DFT results

Formula; Space group; System; Theory; Remark; Result
Pt4RhCuTi6; #65; -; hybrid DFT (HSE06); -; electronic DOS in a window of about ±0.4 eV centered on the Fermi energy 0.760 states/eV per atom
CH3N3O2Se; #2; at 8 GPa; HSE06+D3(BJ); -; calculated energy gap 4.81 eV
Ga2STe2; #44; +1.5% equibiaxial strain in (100); hybrid DFT (HSE06); -; "calculated smallest direct gap 2.368 eV; strain energy 2.256 meV per atom; average in-plane stress (tensile positive) 0.918 GPa"
K2TeI6; #87; -; hybrid DFT (HSE06); -; E_f -0.88 eV per atom
Cu5Zn2Ga; I4/mmm; +3.6% uniaxial strain along [110], other dimensions held; MACE-MPA-0 (machine-learned potential); -; "strain energy 8.483 meV per atom; axial stress under uniaxial loading (tensile positive) 5.514 GPa"
Mg2ScPt9; R-3m; -; MS1; -; electronic DOS in a window of about ±0.4 eV centered on the Fermi energy 0.626 states/eV per atom
Ga2PdSc2; #38; -; MACE-MPA-0 (machine-learned potential); -; mean atomic volume 18.1 Å³ per atom
PbGe4O9; C2; -; optB88-vdW; doubtful: it includes the strain energy of another functional's geometry; E_f -1.77 eV per atom
Al4Ga3P6As; #160; +1.2% equibiaxial strain in (0001); hybrid DFT (HSE06); -; "a 3.927 angstrom; lattice parameter c 66.26 angstrom; density 3.254 g cm⁻³; nearest-neighbor distance averaged over all atoms 2.375 angstrom; min. As–1NN distance 2.423 angstrom; d_max from As to its first coordination shell 2.452 angstrom"
Ga2GeN; P63/mmc; at 6 GPa; DFT (r2SCAN); -; relative volume change -4.791 %
V3CP; #63; -0.5% equibiaxial strain in (001); DFT (r2SCAN); -; mean atomic volume 11.1 Å³ per atom
RhCoMo4; #216; -; hybrid DFT (HSE06); without LO-TO splitting; ω_max(Γ) 291 cm^-1
Cr2TaTiC4; #166; at the lattice parameters of ZrTaCr2C4; DFT-PBEsol; -; "nearest-neighbor distance averaged over all atoms 2.141 angstrom; average Ti-site bond length (6 nearest neighbors) 2.191 angstrom"
Sc3LaAs4S4; #6; -; M08-SO; -; calculated energy gap 2.49 eV
Al2SiO5; Pnnm; +5.4% shear strain between [100] and [001]; DFT (r2SCAN); -; "hole effective mass (harmonic mean over directions) 3.338 mₑ; strain energy 8.240 meV per atom; shear stress τ 4.587 GPa"
NaNCO; R3m; -; DD-RSH-CAM; -; calculated smallest direct gap 9.132 eV